r²SCAN predicts that Al1 Ni2 Sn2 [P-3m1] has an average volume per atom of 16.6 A^3/atom.
r²SCAN gives Pt3Au [Pm-3m] (remark: doubtful) a mean density of states in a window of roughly ±0.4 eV centred on EF of 1.059 states/eV per atom.
CAM-B3LYP gives Cd2 Se1 Te3 Zn2 [R3m] (superlattice period 4 + 4) (remark: doubtful: the k-mesh, or the interpolation on it, may be too coarse) an E_onset (α = 10 μm⁻¹) of 4.728 eV.
HSE gives At2 Mg1 [I-42d] a theoretical bandgap of 3.55 eV.
TASK gives Fe2 Ga1 [P-3m1] a mean density of states in a window of roughly ±0.4 eV centred on EF of 0.306 states/eV per atom, a spin polarization ratio near the Fermi energy of -2.97 % and a largest local magnetic moment (spin contribution) of 2.618 Bohr magnetons.
GGA-PBEsol predicts that Ir3 Sn1 [Pm-3m] has an average volume per atom of 15.2 A^3/atom.
GGA-PBEsol gives Br1 Cl1 I1 La1 [Pm] (superlattice period 1 + 1) a bulk modulus K of 30 GPa.
GGA-PBEsol predicts that Hf2V4AsP [Amm2] (1 + 1 superlattice) has a ΔEf of -0.69 eV/atom.
vdW-DF2 predicts that C2 Ge1 Si2 Sn1 [Pmm2] (superlattice period 2 + 2) has a mean density of states in a window of roughly ±0.4 eV centred on EF of 0.208 states/eV per atom.
PET-OMat-S (machine-learned potential) predicts that tetragonal GeAs has an average volume per atom of 21.2 A^3/atom.
HSE predicts that SiGe [P21] (4 + 4 superlattice) has an E_onset (α = 10 μm⁻¹) of 1.848 eV, a reflectivity at 589 nm of 50.16 %, an index of refraction n for 589 nm light of 5.712, a 589 nm extinction coefficient of 0.892, an index of refraction n for 193 nm light of 1.056 and a 193 nm extinction coefficient of 2.881.
SevenNet-0 (machine-learned potential) predicts that Cu4 La1 Mg2 Sm1 [P-6m2] (superlattice period 1 + 1) has a ΔEf of -0.21 eV/atom.